First-principles data

Within DFT (r2SCAN), an O atom (bonded to 1 In, 1 Ga and 1 Zn; 3.28 Å from the defect) at interstitial H (charge -1; as H on metal; nearest metals In at 1.9 Å, In at 2.3 Å, Ga at 3.2 Å, In at 3.2 Å and In at 3.3 Å) in amorphous InGaZnO4 of low density (5.53 g/cm³) (remark: not checked against measurements; a learned potential made the glass; usually not the lowest form at this charge; without the cell's charged background, about 0.2 eV higher per unit of positive charge; with the core hole its sign may differ) is found to have an initial-state contribution to the O 1s binding energy shift from the average over O atoms in the defect-free film of -0.21 eV and an initial-state ΔBE(O 1s) vs. the same atom without the defect of 0.01 eV.